With DFT-PBEsol, we obtain for Fe₈Co₂GaSn (space group I4/mmm, no. 139) a near-Fermi-level density of states (DOS, window half-width ≈ 0.4 eV) of 1.011 states/eV per atom, a near-EF spin polarization of -7.52 %, a Voigt–Reuss–Hill shear modulus of 80.85 GPa, a Hill Young's modulus EH of 210.1 GPa, a maximum zone-centre vibrational frequency of the computational cell of 290.8 1/cm and a maximum local spin moment of 2.590 Bohr magnetons.